Simulation summary

Y4SbS2 [Cmcm]; DFT (r2SCAN); mean Bader basin volume (Y): 18.7 Å³; mean Bader basin volume (Sb): 43.2 Å³; mean Bader basin volume (S): 27.7 Å³
tetragonal Sc2WNi9 [P4/mmm, No. 123]; DFT (r2SCAN); mean Bader basin volume (Sc): 9.3 Å³; mean Bader basin volume (W): 13.5 Å³; mean Bader basin volume (Ni): 12.6 Å³